When a surface Hf atom (bonded to F and 5 O, and to O of the adsorbate; 3.3 Å below the adsorbate-free surface's top heavy atom) beside reacted acetic acid (split into C2H3O2 (on Hf) and H (on O)) on non-crystalline HfO2 carrying 6.7 fluorine atoms per nm² of surface (adsorbed at an areal density of 0.84/nm²) is calculated with PBEsol ΔSCF on r2SCAN+rVV10 geometries (remark: its lab check passed, but had no case like this; one small patch, and a learned potential made the glass; the surface is metastable, as it has a lower form; its calibration, in a metal, may not carry over; other products may be lower; less sure for a transition metal in a compound), the core-level Hf 4f7/2 binding energy (from the vacuum level of the adsorbate-free surface, calibrated to one measured line) is 21.80 eV.
We ran HSE06 ΔSCF on r2SCAN+rVV10 geometries on a Hf atom (bonded to 4 F, and to N of the surface) of intact adsorbed HfF4 on β-Si3N4(0001) with 6.0 NH2 and 6.0 NH per nm² (coverage 0.67 per nm²) (remark: its lab check passed, but had no case like this; its calibration, in a metal, may not carry over; less sure, as electrons probably drifted into a level that the hole pulls down; less sure for a transition metal in a compound) and found that its core-level Hf 4f7/2 binding energy (from the vacuum level of the adsorbate-free surface, calibrated to one measured line) is 21.66 eV.
We ran HSE06 ΔSCF on r2SCAN+rVV10 geometries on a Hf atom (in Cl2HHfO2; bonded to 2 O and 2 Cl, and to 2 O of the surface) of the adsorbed product of the step O-HfCl3* + H2O2 → O-HfCl2(OOH)* + HCl (earlier: HfCl4 binds at O-H and loses Cl as HCl) on (101) face of alpha-cristobalite SiO2 carrying 4.9 hydroxyls per square nanometre as single silanols (adsorbed at an areal density of 0.61/nm²) (remark: its lab check passed, but had no case like this; its calibration, in a metal, may not carry over; the product may have lower forms; less sure for a transition metal in a compound) and found that its core-level Hf 4f7/2 binding energy (from the vacuum level of the adsorbate-free surface, calibrated to one measured line) is 23.27 eV.